First-principles data

| Formula | Case | Theory | Remark | NQCC C_Q for ¹⁷O [MHz] | η (EFG) |
|---|---|---|---|---|---|
| InGaZnO4 (amorphous, quench rate = 270 K/ps) | O atom (neighbours Ga at 1.80 Å (which has 4 O), In at 2.05 Å (5 O), In at 2.21 Å (5 O); 3.08 Å from the defect) at interstitial H (charge -1; as H on metal; nearest metals In at 1.8 Å, In at 2.8 Å, Zn at 3.1 Å, Ga at 3.1 Å and Zn at 3.3 Å) | r2SCAN meta-GGA | such values missed their lab check; a learned potential made the glass; usually not the lowest form at this charge | 5.40 | 0.56 |